Computed values

| formula | space group | system | method | remark | surface energy γ [J/m2] |
|---|---|---|---|---|---|
| Zn4PS2I | No. 121 | (1 0 1) surface | DFT-r2SCAN | may be polar | 0.5 |
| strontium nitrate | No. 205 | (2 2 1) surface | DFT-r2SCAN | - | 0.3 |
| ScHf3TiMoN6 | No. 5 | (2 0 -1) surface | DFT-r2SCAN | - | 2.1 |
| scandium monogermanide | No. 63 | (0 1 0) surface | DFT-r2SCAN | - | 1.1 |
| LiIrSi2O6 | No. 15 | (1 1 0) surface | DFT-r2SCAN | - | 1.5 |
| MnNi3Al4 | No. 166 | (0001) surface | DFT-r2SCAN | - | 1.8 |
| Cu3Sb2Te3 | No. 59 | (1 0 0) surface | DFT-r2SCAN | - | 0.4 |
| Ti2Os4AlSb | No. 123 | (1 0 0) surface | DFT-r2SCAN | - | 2.6 |
| NaInTe2 | No. 140 | (1 1 0) surface | r²SCAN+rVV10 | may be polar | 0.7 |
| Zn4In3GaAs4Te4 | No. 8 | (1 0 0) surface | r²SCAN+rVV10 | - | 0.4 |
| Ba4ZnO | Cmcm | (310) surface | DFT-r2SCAN | - | 0.3 |
| cotunnite-type SnCl2 | Pnma | (015) surface | r²SCAN+rVV10 | - | 0.2 |
| LiHf2N3 | Immm | (130) surface | DFT-r2SCAN | - | 1.4 |
| barium metatantalate | No. 225 | (1 1 1) surface | DFT-r2SCAN | may be polar | 2.2 |
| Cu5InSi2Se8 | No. 1 | (1 -1 1) surface | DFT-r2SCAN | may be polar | 0.3 |
| SrCaHf2O6 | No. 31 | (0 1 1) surface | r²SCAN+rVV10 | - | 1.5 |